Calculated properties

compound; space group; system; theory; remark; substitution energy [eV]
manganese aluminum boride MAB phase; Cmmm; manganese-site iron, substituted fraction x = 1/10; PET-OMat-S (machine-learned potential); -; 0.37
ordered Mg0.5Zn0.5O; P4/mmm; oxygen-site fluorine (next to 4 Mg and 2 Zn), substituted fraction x = 1/16; DFT-r2SCAN; doubtful; 1.44
WMoSTe3; P3m1; tellurium-site bismuth (site 1 of 3), substituted fraction x = 1/12; MACE-MPA-0 (machine-learned potential); doubtful: it includes the strain energy of another functional's geometry; 1.00
Mg4AlSb; R-3m; Ag substituting for Mg (10-fold site), 1 in 16; PET-OMat-S (machine-learned potential); -; -0.11
TiRuTe; F-43m; tellurium-site arsenic, substituted fraction x = 1/8; DFT-r2SCAN; -; 0.41
Si2CGe; Pmm2; silicon-site gallium (next to 2 Ge and 2 Si), substituted fraction x = 1/16; MACE-MPA-0 (machine-learned potential); doubtful: it relaxed to a cell whose proportions differ from the given one's by over 8%; -0.03
monoclinic Li2ZrO3; C2/c; Zn substituting for Li (site 2 of 2), 1 in 12; DFT-PBEsol; doubtful: it includes the strain energy of another functional's geometry; 3.74
Se (selenium); P3121; substitutional antimony atom, -0.8% (0001) epitaxial strain, dopant fraction 1/27; DFT-r2SCAN; doubtful: it includes the strain energy of another functional's geometry; 0.07
VCo2Sn; Fm-3m; Sb substituting for Sn, 1 in 8; MACE-MPA-0 (machine-learned potential); -; 0.27
SnGe3; P3m1; Bi substituting for Ge (next to 1 Ge and 3 Sn), 1 in 27; DFT-r2SCAN; doubtful: it includes the strain energy of another functional's geometry; 1.08
MgZnSi2O6; R3; Ge substituting for Si (site 1 of 2), 1 in 8; MACE-MPA-0 (machine-learned potential); -; 2.96
Pt5HgP; P4/mmm; platinum-site gold (12-fold site), substituted fraction x = 1/20; WC; doubtful: it includes the strain energy of another functional's geometry; -0.01
GaAl2N3; Cmc21; nitrogen-site sulfur (next to 2 Al and 2 Ga), substituted fraction x = 1/18; PBEsol+D3(BJ); doubtful: it includes the strain energy of another functional's geometry; 3.28
CaAl2Ge2; P-3m1; Ga substituting for Al, 1 in 12; DFT (LDA); doubtful: it includes the strain energy of another functional's geometry; 0.26
Mg2SnSiN4; I-4; tin-site germanium, substituted fraction x = 1/4; PBEsol+D3; doubtful: it includes the strain energy of another functional's geometry; -0.96
ordered GaP0.4As0.6; Cm; arsenic-site selenium (site 2 of 3), substituted fraction x = 1/9; PET-OMat-S (machine-learned potential); -; -0.09
C11b niobium disilicide; -; silicon-site gallium, substituted fraction x = 1/18; MACE-MPA-0 (machine-learned potential); -; 0.53
Sn2S3Te; P3m1; As substituting for S (site 2 of 3), 1 in 12; rev-vdW-DF2; -; 1.32
SrSi2; P4132; Ga substituting for Si, 1 in 16; DFT-r2SCAN; doubtful; -0.33
TaMoCN; P3m1; tantalum-site bismuth (next to 6 C), substituted fraction x = 1/8; SevenNet-l3i5 (machine-learned potential); -; 5.58
ordered Ge0.125Si0.875; R3; germanium-site antimony, substituted fraction x = 1/4; DFT-PBEsol; -; 0.54
TiSi4C5; R3m; carbon-site nitrogen (site 2 of 5), substituted fraction x = 1/20; SevenNet-0 (machine-learned potential); -; -1.55
WMoSi4; P4/mmm; Nb substituting for W, 1 in 4; MACE-MPA-0 (machine-learned potential); -; -0.40
GaAlN2; Cm; Zn substituting for Ga (site 1 of 3), 1 in 9; DFT-PBEsol; -; 2.62
TaW2Mo2C5; P3m1; tungsten-site niobium (site 1 of 2), substituted fraction x = 1/8; DFT-PBEsol; -; 0.18
ordered Hf0.75Ti0.25N; Pm-3m; titanium-site zirconium, substituted fraction x = 1/4; DFT-PBEsol; doubtful; -0.18
GeSi5; I-4m2; silicon-site boron (site 1 of 3), substituted fraction x = 1/25; DFT-PBEsol; -; 0.85
Ag5Pb2O6; P-31m; silver-site sodium (3-fold site), substituted fraction x = 1/10; DFT-r2SCAN; -; -2.30
ZrPCl; P3m1; chlorine-site selenium, +2.4% (0001) epitaxial strain, dopant fraction 1/9; DFT (LDA); doubtful: it includes the strain energy of another functional's geometry; 1.69
YInAlN3; P3m1; aluminum-site zinc, substituted fraction x = 1/9; DFT-r2SCAN; -; 3.40
GeC3O8; C2; carbon-site antimony (site 2 of 2), substituted fraction x = 1/6; MACE-MPA-0 (machine-learned potential); -; -1.50
TiSe2O6; P21/c; titanium-site antimony, substituted fraction x = 1/4; DFT-PBEsol; doubtful: it includes the strain energy of another functional's geometry; 6.84